When Cs3Ca2SnCl9 (P-3m1) is calculated with r2SCAN+rVV10 shifted to the HSE06 gap, the static refractive index n(0) is 1.75, the optical permittivity ε_opt is 3.06, the n at 589 nm is 1.79, the zero-frequency electronic birefringence Δn(0) is 0.001, the 589 nm birefringence is 0.001 and the Abbe number Vd is 28.
We ran DFT-r2SCAN on Ni₃Pd₃Pt (R3̄, No. 148) and found that its minimum Ni–Pt interatomic distance is 2.55 angstrom and its minimum Ni–Pd interatomic distance is 2.56 angstrom.